Calculated properties

Q: What does DFT (r2SCAN) give for AgAsMoO6 (P212121)?
A: The modulus of rigidity (G) is 25 GPa and the tensile modulus is 61 GPa.

Task: estimate the DFT (r2SCAN) result for CHfTi2 (Cmmm).
Answer: modulus of rigidity (G) 76 GPa and tensile modulus 194 GPa

Task: estimate the r2SCAN+rVV10 result for Cd4HgTe5 (R3m).
Answer: modulus of rigidity (G) 14 GPa and tensile modulus 37 GPa

Q: What does DFT (r2SCAN) give for Hf2N3Ti2 (C2/m)?
A: The modulus of rigidity (G) is 138 GPa and the tensile modulus is 345 GPa.

Task: estimate the DFT (r2SCAN) result for O2Sc2Se (P63/mmc).
Answer: modulus of rigidity (G) 72 GPa and tensile modulus 183 GPa

Q: What does DFT (r2SCAN) give for orthorhombic AlO3Y?
A: The modulus of rigidity (G) is 125 GPa and the tensile modulus is 314 GPa.

Q: What does DFT (r2SCAN) give for Tb2FeCo2 (Immm)?
A: The modulus of rigidity (G) is 24 GPa and the tensile modulus is 66 GPa.

Task: estimate the DFT (r2SCAN) result for Ni2PdSi4 (R-3m).
Answer: modulus of rigidity (G) 70 GPa and tensile modulus 186 GPa

Task: estimate the DFT (r2SCAN) result for cubic double perovskite Ba2MgO6W.
Answer: modulus of rigidity (G) 82 GPa and tensile modulus 205 GPa

Task: estimate the DFT (r2SCAN) result for ScOs3B4 (Cmcm).
Answer: modulus of rigidity (G) 186 GPa and tensile modulus 465 GPa

Q: What does r2SCAN+rVV10 give for alpha-PdSn2?
A: The modulus of rigidity (G) is 33 GPa and the tensile modulus is 89 GPa.

Q: What does r2SCAN+rVV10 give for Nb3O10Sr4 (I4/mmm)?
A: The modulus of rigidity (G) is 79 GPa and the tensile modulus is 206 GPa.